{"compound": "K2NiF4-type Sr2VO4", "system": "+2% (001) biaxial strain", "method": "LDA", "net magnetization [μB/atom]": 0.1}
{"compound": "ZrLiAg", "space_group": "P4/nmm", "method": "MACE-MPA-0 (machine-learned potential)", "volume per atom [Å³/atom]": 19}